Calculated properties

low-cristobalite SiO2(101) (single-silanol coverage: 4.9 nm⁻²), band of the rock of CH3 bonded to C (mixed with the twist of CH2 bonded to C and Mo; the higher in wavenumber of 2 such; one mode per cell) at the reacting site after the step O-MoCl4* + BEt3 → O-MoEtCl3* + BEt2Cl (earlier: MoCl5 binds at O-H and loses Cl as HCl), 1.6 nm² supercell
functional: r2SCAN+rVV10
remark: such values missed their lab check in r2SCAN+rVV10; the product may have lower forms
harmonic wavenumber: 1221 cm-1
harmonic wavenumber with D in place of H: 966 cm-1